DFT results

Within r²SCAN+rVV10, the band of the twist of CH2 bonded to C and Zn (mixed with the rock of CH3 bonded to C; one mode per cell) at the reacting site after the step Hf-O-H* + ZnEt2 → Hf-O-ZnEt* + C2H6 (earlier: HfCl4 binds at O-H and loses Cl as HCl, then H2O replaces the grafted group's Cl with OH, releasing HCl (three times)) on α-cristobalite SiO$_{2}$(101) with a single-silanol density of 4.9 nm⁻² (slab model with a cell area of 1.6 nm²) (remark: not checked against measurements; the product may have lower forms) is found to have an infrared intensity (per cell, field normal to the surface) of 1.8 km/mol.